Hf₂TaCl [R3̄m] by r²SCAN+rVV10 => mass density 11.50 g cm⁻³, E_compound − E_competing phases 206 meV/atom, cohesive energy 6.32 eV per atom, density of states at the Fermi level 0.76 per eV per atom
Y₃Ni [Cmcm], NSP calculation by r²SCAN => mass density 5.00 g cm⁻³, cohesive energy 4.42 eV per atom, density of states at the Fermi level 1.29 per eV per atom
Mg7MnGa8Al8O32 [C2] by r²SCAN => mass density 4.62 g cm⁻³, E_compound − E_competing phases 7 meV/atom, cohesive energy 5.60 eV per atom
CsAlGeO₄ [Pma2] by r²SCAN => mass density 4.05 g cm⁻³, E_compound − E_competing phases 37 meV/atom, cohesive energy 5.23 eV per atom
Li₈TaNb₇O₂₄ [R3] by r²SCAN => mass density 4.99 g cm⁻³, E_compound − E_competing phases 0 meV/atom, cohesive energy 6.16 eV per atom
Ni₂Pt₃ [R3̄m] by r²SCAN => mass density 16.82 g cm⁻³, cohesive energy 5.32 eV per atom, density of states at the Fermi level 0.865 per eV per atom
KThIr₃Si₂B [P4/nmm] by r²SCAN+rVV10 => mass density 9.13 g cm⁻³, cohesive energy 6.53 eV per atom, density of states at the Fermi level 0.319 per eV per atom
TlSe-type InGaTe₂ [I4/mcm], NSP calculation by r²SCAN => mass density 5.90 g cm⁻³, cohesive energy 2.80 eV per atom
KB₄CN₃ [P6₃/mmc] by r²SCAN => mass density 1.88 g cm⁻³, cohesive energy 6.27 eV per atom
Cs₂Ba₃Au₁₈ [R3̄m] by r²SCAN+rVV10 => mass density 12.57 g cm⁻³, E_compound − E_competing phases 42 meV/atom, cohesive energy 3.73 eV per atom, density of states at the Fermi level 0.28 per eV per atom
DyFeSi [P4/nmm] by r²SCAN => mass density 7.58 g cm⁻³, E_compound − E_competing phases 48 meV/atom, density of states at the Fermi level 0.81 per eV per atom
HfBi [P4/nmm] by optB86b-vdW => mass density 12.58 g cm⁻³, E_compound − E_competing phases 24 meV/atom, density of states at the Fermi level 0.60 per eV per atom
Cu₂PoO₄ [I4₁/a] by r²SCAN+U => mass density 8.42 g cm⁻³, E_compound − E_competing phases 3 meV/atom
Li2SbF5 [Cm] by r²SCAN => mass density 3.48 g cm⁻³, E_compound − E_competing phases 24 meV/atom, cohesive energy 4.07 eV per atom
Cs₇LiPt₄Br₈Cl₁₆ [Cmm2] by r²SCAN => mass density 4.21 g cm⁻³, E_compound − E_competing phases 21 meV/atom, cohesive energy 3.06 eV per atom
ThMgAl44Si14 [P4] by r²SCAN => mass density 3.20 g cm⁻³, E_compound − E_competing phases 174 meV/atom, cohesive energy 3.71 eV per atom, density of states at the Fermi level 0.37 per eV per atom